Simulation summary

Q: What does PET-OMat-S (machine-learned potential) give for a neutral Ni_Pt center in Ni4PtFe3 in Pmmm (32-atom simulation cell, with respect to the elemental phases)?
A: The formation energy is 0.12 eV.

Q: What does HSE06 give for a neutral H_i center in Ag6Y2Ca in P6/mmm (27-atom simulation cell, with respect to the elemental phases) (remark: doubtful: it includes the strain energy of another functional's geometry)?
A: The formation energy is -0.15 eV.

Q: What does PET-OMat-S (machine-learned potential) give for a neutral V_Pd center in pyrite-type PdN2 in Pa-3 (supercell of 48 atoms, under palladium-rich conditions)?
A: The formation energy is -0.43 eV.

Q: What does vdW-DF-cx give for a neutral V_As center (site 7 of 7) in Al5Ga3PAs7 in Pm (32-atom simulation cell, with respect to the elemental phases) (remark: doubtful: it includes the strain energy of another functional's geometry)?
A: The formation energy is 3.33 eV.

Q: What does MACE-MPA-0 (machine-learned potential) give for a neutral Al_In center in Al3InP2As2 in P3m1 (72-atom simulation cell, with respect to the elemental phases)?
A: The formation energy is -0.83 eV.

Q: What does PBEsol give for a neutral V_N center (site 6 of 8) in RuMo4Ti3N8 in Cm (32-atom simulation cell, with respect to the elemental phases)?
A: The formation energy is 1.12 eV.

Task: estimate the HSE06 result for a neutral V_Hf center (site 2 of 2) in Al2InNiRh2Hf3 in Cm (27-atom simulation cell, with respect to the elemental phases) (remark: doubtful: it includes the strain energy of another functional's geometry).
Answer: formation energy 3.86 eV

Q: What does r2SCAN give for a neutral Sn vacancy in BaPd2SnSb in P4/nmm (30-atom cell, from the pure elements)?
A: The formation energy is 1.85 eV.

Task: estimate the r2SCAN result for a neutral V_Ba center in Cu4BaSe3 in Cmcm (32-atom simulation cell, with respect to the elemental phases).
Answer: formation energy 4.79 eV

Q: What does r2SCAN give for a neutral V_Ti center in AlRh2Ti in I4/mmm (32-atom simulation cell, with respect to the elemental phases)?
A: The formation energy is 3.00 eV.

Q: What does PET-OMat-S (machine-learned potential) give for a neutral Mo vacancy (site 2 of 3) in Nb6Mo5Co in C2/m (24-atom cell, from the pure elements)?
A: The formation energy is 2.70 eV.

Task: estimate the HSE06 result for a neutral Zn_W center in ZnRu2W in Fm-3m (32-atom simulation cell, with respect to the elemental phases) (remark: doubtful: it includes the strain energy of another functional's geometry).
Answer: formation energy 1.35 eV